Calculations on BaRhPO6 (space group P-31c, #163) with MACE-MPA-0 (machine-learned potential) yield a formation energy from the elements of -1.9 eV atom⁻¹.

Calculations on Sr2PbO4 (space group P2_1/c, #14) with vdW-DF3-opt1 (remark: doubtful) yield a directional harmonic mean hole mass ⟨1/mh*⟩⁻¹ of 2.800 mₑ.